When FeIrS₄ in No. 14 is calculated with r²SCAN, the ⟨q_Bader⟩(Fe) is 0.82 e, the ⟨q_Bader⟩(Ir) is 0.59 e and the ⟨q_Bader⟩(S) is -0.35 e.

We ran r²SCAN on Ag6Te2Se in C2/m and found that its CIELAB lightness L* is 64, its CIELAB red-green coordinate a* is 0.00, its b* value is 2 and its C*ab is 2.